r2SCAN meta-GGA predicts that the (102) face of LiCu₃ in #59 has an electron work function of 3.93 eV.

r2SCAN+U predicts that SrY2Co2Si3O12 in I41/acd has a ΔEf of -3.06 eV per atom.

the study of a defect in HSE06 (with r2SCAN's lattice and size correction) gives an interstitial hydrogen atom (Hᵢ) in orthorhombic Cu₂ZnSiSe₄ an EC − ED (HSE06) of 1.02 eV, a HSE06 defect acceptor level above the VBM of 0.72 eV, a distance of the deepest charge transition level from the closer band edge, calculated with HSE06 of 0.72 eV and an E_f(H_i⁺, EF = E_VBM) from HSE06 referenced to H₂(g) of 1.31 eV.

r2SCAN meta-GGA gives the (111) face of kyawthuite (BiSbO₄) in #15 a surface energy per unit area of 0.93 J m⁻².

r2SCAN+U+rVV10 gives the (001) face of CuReO₄ in #63 a surface energy per unit area of 0.42 J m⁻².

r2SCAN meta-GGA gives MnCo₃NiAl₅ in #160 a G of 93 GPa and a tensile modulus of 234 GPa.

r2SCAN meta-GGA gives TiNiCu₂ in #139 a G of 65 GPa and a tensile modulus of 173 GPa.

RPBE gives the (311) surface of Cr7C5 in C2/m (slab: large) a nitrogen adsorption energy calculated with the RPBE functional of -0.99 eV, an oxygen adsorption energy calculated with the RPBE functional of -0.31 eV and a RPBE adsorption energy of N relative to that of O of -0.68 eV.

r2SCAN+U predicts that ZnMnTeO₆ in #163 has a K0 of 151 GPa.

r2SCAN meta-GGA gives Ti₄Ir₂N₃ in #164 a calculated Eg of 0.00 eV.

r2SCAN meta-GGA gives the (0001) face of SrCa₂PSI in #156 (remark: may be polar) a surface energy per unit area of 0.47 J m⁻².

B3LYP predicts that chalcopyrite CuBS₂ has a ΔEf of -0.43 eV per atom.

r2SCAN+U predicts that Li₆CoAs₈O₂₄ in #5 has a G of 34 GPa and a tensile modulus of 86 GPa.

r2SCAN+rVV10 predicts that Ba5Bi2Te2 in Cmcm has a G of 11 GPa and a tensile modulus of 29 GPa.

r2SCAN+U gives columbite NiNb₂O₆ (remark: the magnetic order is undecided) a maximum magnetic moment on an individual atom of 1.70 Bohr magnetons, a magnetisation μ0M of 0.23 T and a ferromagnetic stabilization energy relative to the lowest competing magnetic order of 0.0 meV per magnetic atom.

HSE06 hybrid DFT predicts that CaSc₇V₇O₂₈(SO₄) in #42 has a mean atomic volume of 11.8 Å³/atom.